Simulation summary

## the intermediate in the aqueous cleavage of the Si-Cl bond of Si(SiH3)3-Cl (a cluster model of silicon after a halogen's etch) by acid hydrolysis with H3O⁺, 2 further explicit waters, etchant at 1 mol/L, associative path; at this point: adduct
ωB97M-V/SMD//B3LYP-D4 results
Si-Cl Wiberg bond order (bond to the leaving group): 0.21
intrinsic atomic orbital charge on the central Si: 0.34 e
intrinsic atomic orbital charge on the leaving Cl: -0.58 e
Si-O Wiberg bond order (new bond): 0.47